Crystal	Symmetry	Functional	Remark	ZnAlNO–ZnInNO mixing energy (Pca21 endmembers as reference) [meV/atom]
Zn2AlInN2O2	Pc, No. 7	N12-SX	doubtful: it includes the strain energy of another functional's geometry	33.72